Calculated properties

We ran PBE0-D3(BJ)//ωB97X-D3(BJ) on the gas-phase reaction HfCl4 + Si(OCH3)(OSiH3)3 → Hf(OSi(OSiH3)3)Cl3 + CH3Cl (second reactant: a molecular model of a methoxy group; surface modeled: silica) (remark: not checked against measurements; another of the model's groups binds in the highest saddle, which may lie too low) and found that its enthalpy of the singlet transition state relative to the separated reactants at 298 K is 141.3 kJ/mol.
We ran CCSD(T)//PBE0-D3(BJ) on the gas-phase reaction ZnHI → Zn + HI (remark: not checked against measurements) and found that its single-step enthalpy barrier at 298 K is 254.5 kJ/mol.
When the gas-phase abstraction Ru(cymene)(chd) + OH → Ru(cyclo[C(CH(CH3)2)CHCHC(CH2)CHCH])(chd) + H2O (chd: 1,3-cyclohexadiene, cymene: p-cymene) is calculated with ωB97M-V//ωB97X-D3(BJ) (remark: this method missed its lab check on activation energies), the enthalpy barrier at 298 K with respect to the free reactants on the doublet potential energy surface is -54.7 kJ/mol.
We ran r²SCAN-D4//PBE0-D3(BJ) on the gas-phase reaction GaMe2Cl + NH3 → GaMeCl(NH2) + CH4 (remark: not checked against measurements; the barrier from the reactants' complex may be much higher) and found that its one-step barrier height in enthalpy at 298 K with respect to the free reactants is 64.1 kJ/mol.
When the gas-phase reaction TaCl5 + HF → TaFCl4 + HCl is calculated with CCSD(T)//PBE0-D3(BJ) (remark: not checked against measurements; the reactants first form a complex; the barrier from the reactants' complex may be much higher), the one-step barrier height in enthalpy at 298 K with respect to the free reactants is 0.3 kJ/mol.
When the gas-phase silylation WBr5 + SiH4 → W(SiH3)Br4 + HBr is calculated with r²SCAN-D4//ωB97X-D3(BJ) (remark: not checked against measurements; a structure keeps a stray imaginary mode; strong spin-orbit coupling is left out), the enthalpy barrier at 298 K with respect to the free reactants on the doublet potential energy surface is 95.9 kJ/mol.
When the gas-phase oxidative-addition pathway from RhCl(PF3)2 + NH3 to RhH(NH2)Cl(PF3)2 is calculated with r²SCAN-D4//ωB97X-D3(BJ) (remark: the same calculation in ωB97M-V missed its lab check on activation energies), the enthalpy of the singlet transition state relative to the separated reactants at 298 K is 22.1 kJ/mol.
When the gas-phase reaction PMe3 + HF → PMe2F + CH4 is calculated with ωB97M-V//PBE0-D3(BJ) (remark: not checked against measurements; the barrier from the reactants' complex may be much higher), the one-step barrier height in enthalpy at 298 K with respect to the free reactants is 239.6 kJ/mol, the one-step Gibbs free energy barrier at 298 K and 1 bar relative to the separated reactants is 278 kJ/mol, the one-step Gibbs free energy barrier at 500 K and 1 bar relative to the separated reactants is 305 kJ/mol and the one-step Gibbs free energy barrier at 700 K and 1 bar relative to the separated reactants is 331 kJ/mol.
We ran r²SCAN-D4//PBE0-D3(BJ) on the gas-phase reaction Ta(CH3)3Cl2 → Ta(CH2)(CH3)Cl2 + CH4 (remark: the same calculation in ωB97M-V missed its lab check on main-group barriers) and found that its single-step activation enthalpy at 298 K is 152.2 kJ/mol.
When the formation of TaI4 and CH3I from TaI5 and CH3 via gas-phase abstraction is calculated with PBE0-D3(BJ)//ωB97X-D3(BJ) (remark: the same calculation in ωB97M-V missed its lab check on activation energies; strong spin-orbit coupling is left out), the enthalpy barrier at 298 K with respect to the free reactants on the doublet potential energy surface is -3.9 kJ/mol.
We ran PBE0-D3(BJ) on the gas-phase reaction AsH3 + NH3 → AsH2(NH2) + H2 (remark: not checked against measurements; the barrier from the reactants' complex may be much higher) and found that its one-step barrier height in enthalpy at 298 K with respect to the free reactants is 226.3 kJ/mol and its S(TS) − ΣS(separated reactants) at 298 K and 1 bar, one step is -134 J/(mol K).
When the ligand-exchange pathway from NbF5 + SiCl4 to NbClF4 + SiCl3F in the gas phase is calculated with r²SCAN-D4//ωB97X-D3(BJ) (remark: not checked against measurements), the enthalpy of the singlet transition state relative to the separated reactants at 298 K is 58.6 kJ/mol.
We ran CCSD(T)//ωB97X-D3(BJ) on the formation of Al(CH3)2 and H2O from AlH(CH3)2 and OH via gas-phase abstraction (remark: the same calculation in ωB97M-V missed its lab check on activation energies; the saddle lies below the separated products) and found that its enthalpy barrier at 298 K with respect to the free reactants on the doublet potential energy surface is -152.3 kJ/mol.
When the gas-phase reaction TaCl4(OEt) → TaCl4(OH) + C2H4 is calculated with ωB97M(2)//PBE0-D3(BJ) (remark: not checked against measurements), the single-step enthalpy barrier at 298 K is 189.6 kJ/mol.
When the gas-phase reaction LaCp3 + H2O → LaCp2(OH) + CpH is calculated with ωB97M-V//PBE0-D3(BJ) (remark: not checked against measurements; the saddle lies below the separated products; the barrier from the reactants' complex may be much higher), the one-step barrier height in enthalpy at 298 K with respect to the free reactants is 33.9 kJ/mol, the one-step Gibbs free energy barrier at 298 K and 1 bar relative to the separated reactants is 74 kJ/mol, the one-step Gibbs free energy barrier at 500 K and 1 bar relative to the separated reactants is 102 kJ/mol and the one-step Gibbs free energy barrier at 700 K and 1 bar relative to the separated reactants is 129 kJ/mol.
We ran CCSD(T)//ωB97X-D3(BJ) on the formation of CH3SiH2Si(CH3)2CH3 from Si(CH3)4 and SiH2 via gas-phase insertion (remark: the same calculation in ωB97M-V missed its lab check on activation energies) and found that its enthalpy of the singlet transition state relative to the separated reactants at 298 K is 47.2 kJ/mol.